DFT results

Formula & Case & Method & Remark & Principal ⁶⁹Ga hyperfine value (smallest in size) [MHz] & Principal ⁶⁹Ga hyperfine value (middle in size) [MHz] & Principal ⁶⁹Ga hyperfine value (largest in size) [MHz] \\
\hline
gallium nitride (GaN) & substitutional mercury impurity at the gallium site, charge +1, spin 1, about Cs symmetry, nucleus: Ga with 4 N at 1.93 to 1.97 Å, 1.97 Å from the atom with the most spin & hybrid DFT (HSE06) & the isotropic part lacks core polarization & -37.5 & -40.3 & -40.6 \\